Computed values

DFT-LDA run on Ni4GeSi (Pmn21) (remark: doubtful: it includes the strain energy of another functional's geometry) finished: formation enthalpy = -0.46 eV atom⁻¹